HSE06 hybrid DFT predicts that AuInSn2 in P4mm, #99 has a lowest optical phonon at the zone centre (negative if imaginary) of 12.80 cm⁻¹. HSE06 hybrid DFT predicts that MoPd4 in I4/m, #87 (+3% biaxial strain parallel to (001)) has a lowest optical phonon at the zone centre (negative if imaginary) of 134.9 cm⁻¹. HSE06 hybrid DFT gives L12 Fe3Pt in Pm-3m, #221 (under biaxial strain of +2.4% in the (110) plane, other dimensions fixed) a lowest optical phonon at the zone centre (negative if imaginary) of 104.8 cm⁻¹. DFT (PBEsol) gives omega-phase niobium metal a lowest optical phonon at the zone centre (negative if imaginary) of -172.6 cm⁻¹. SevenNet-l3i5 (machine-learned potential) predicts that MoP2 in C2/m (at 6 GPa) has a lowest optical phonon at the zone centre (negative if imaginary) of 113.0 cm⁻¹. HSE06 hybrid DFT gives Co2ZrGe2 in I4/mmm (+0.8% biaxial strain in the (110) plane) a lowest optical phonon at the zone centre (negative if imaginary) of 138.7 cm⁻¹. vdW-DF-C09 gives NiSnF6 in R-3, #148 (ε_[0001] = -1%, uniaxial) (remark: doubtful: it relaxed to a cell whose proportions differ from the given one's by over 8%) a lowest optical phonon at the zone centre (negative if imaginary) of 147.2 cm⁻¹. HSE06 hybrid DFT predicts that Ir5Au in P4/mmm, #123 has a lowest optical phonon at the zone centre (negative if imaginary) of 68.20 cm⁻¹. r2SCAN meta-GGA gives delafossite CuInO2 in R-3m (+1.5% uniaxial strain along [11-20], other dimensions held) a lowest optical phonon at the zone centre (negative if imaginary) of 127.1 cm⁻¹. PBEsol+D3 gives Sr2AsCl in R-3m, #166 a lowest optical phonon at the zone centre (negative if imaginary) of 103.8 cm⁻¹. PET-OMAD-S (machine-learned potential) gives cobalt cyanamide in P63/mmc, #194 (under biaxial strain of -3% in the (0001) plane, other dimensions fixed) a lowest optical phonon at the zone centre (negative if imaginary) of 93.08 cm⁻¹. DFT (PBEsol) gives L12 VIr3 (ε_[001] = -1.5%, uniaxial) a lowest optical phonon at the zone centre (negative if imaginary) of 121.2 cm⁻¹. HISS gives ZrTaRh2 in P4/mmm, #123 a lowest optical phonon at the zone centre (negative if imaginary) of 98.83 cm⁻¹. SevenNet-0 (machine-learned potential) gives TiNbO4 in I-4m2 (+2% uniaxial strain along [001]) a lowest optical phonon at the zone centre (negative if imaginary) of 82.91 cm⁻¹. rev-vdW-DF2 gives PtSnSeS2 in C2/m, #12 a lowest optical phonon at the zone centre (negative if imaginary) of 25.59 cm⁻¹. DFT (PBEsol) predicts that Ba2Ag2CoO2Se2 in I4/mmm, #139 has a lowest optical phonon at the zone centre (negative if imaginary) of 50.24 cm⁻¹. r2SCAN meta-GGA gives Ge5C in I-4m2 (remark: metallic, and in good metals electrons carry most of the heat; the lattice part leaves out scattering by electrons, so may be too high) a lowest optical phonon at the zone centre (negative if imaginary) of 76.95 cm⁻¹, a mean lattice thermal conductivity at 300 K of 22.56 W/(m K), a lattice thermal conductivity across the c axis at 300 K of 24.07 W/(m K), a lattice thermal conductivity along the c axis at 300 K of 19.53 W/(m K) and a mean lattice thermal conductivity at 300 K with a single isotope of each element of 25.33 W/(m K). rev-vdW-DF2 predicts that MgTl2O2 in R-3m, #166 has a lowest optical phonon at the zone centre (negative if imaginary) of 35.07 cm⁻¹, a mean lattice thermal conductivity at 300 K of 3.067 W/(m K), a lattice thermal conductivity across the c axis at 300 K of 4.063 W/(m K), a lattice thermal conductivity along the c axis at 300 K of 1.074 W/(m K) and a mean lattice thermal conductivity at 300 K with a single isotope of each element of 3.074 W/(m K). r2SCAN meta-GGA predicts that Zr3CuAu2Ga3Sn3 in P-1, #2 has a lowest optical phonon at the zone centre (negative if imaginary) of 35.19 cm⁻¹. r2SCAN+D3(BJ) predicts that ordered Ga0.75Al0.25P0.5As0.5 in Pmm2, #25 (pressure: 0.5 GPa) has a lowest optical phonon at the zone centre (negative if imaginary) of 73.87 cm⁻¹, a mean electronic relative permittivity of 9.484 and a long-wavelength refractive index (mean over directions) of 3.080. HSE06 hybrid DFT predicts that nickel monosilicide in Pmmn, #59 (shear strain of +1.12% between the [001] and [010] directions) has a lowest optical phonon at the zone centre (negative if imaginary) of 188.0 cm⁻¹. HSE06 hybrid DFT predicts that ordered ScSi0.5Ge0.5 in Amm2, #38 (shear strain of +1.12% between the [010] and [001] directions) has a lowest optical phonon at the zone centre (negative if imaginary) of 153.0 cm⁻¹. DFT (PBEsol) gives LiClF2 in C2/m a lowest optical phonon at the zone centre (negative if imaginary) of 117.4 cm⁻¹, a mean electronic relative permittivity of 2.802 and a long-wavelength refractive index (mean over directions) of 1.674. PET-OMat-S (machine-learned potential) predicts that Cu3InSb2 in I4/mmm, #139 has a lowest optical phonon at the zone centre (negative if imaginary) of -52.43 cm⁻¹. DFT (PBEsol) predicts that AlSc2Zr in P4/mmm, #123 has a lowest optical phonon at the zone centre (negative if imaginary) of 149.4 cm⁻¹, a resistivity from phonons at 300 K (in the basal plane) of 39.79 μΩ cm, a resistivity from phonons at 300 K (along c) of 67.41 μΩ cm, an electron-phonon coupling constant λ of 0.518 and an electrons' mean free path at 300 K of 2.986 nm. DFT (PBEsol) gives SnTiO3 in P21/m, #11 a lowest optical phonon at the zone centre (negative if imaginary) of 47.32 cm⁻¹, a mean electronic relative permittivity of 6.110 and a long-wavelength refractive index (mean over directions) of 2.472. PET-OMAD-S (machine-learned potential) gives Pt2CoAl3 in P4/mmm, #123 (ε_[110] = +1.5%, uniaxial) a lowest optical phonon at the zone centre (negative if imaginary) of 54.22 cm⁻¹. HSE06 hybrid DFT predicts that CdAgPt2In2 in P-4m2, #115 has a lowest optical phonon at the zone centre (negative if imaginary) of 61.77 cm⁻¹. r2SCAN meta-GGA predicts that Cs3K2AgSb2 in R-3m, #166 has a lowest optical phonon at the zone centre (negative if imaginary) of 34.62 cm⁻¹. r2SCAN meta-GGA predicts that Sc3Ni2Zn in P4/mmm, #123 (-1.2% biaxial strain parallel to (100)) has a lowest optical phonon at the zone centre (negative if imaginary) of 92.95 cm⁻¹. DFT (PBEsol) gives RaAl2H6 in R3m a lowest optical phonon at the zone centre (negative if imaginary) of -340.9 cm⁻¹, a mean electronic relative permittivity of 4.512, a long-wavelength refractive index (mean over directions) of 2.124 and a birefringence (extraordinary less ordinary index) of -0.021. EAM (force field) predicts that TiNi2 in Fd-3m, #227 has a lowest optical phonon at the zone centre (negative if imaginary) of 84.50 cm⁻¹.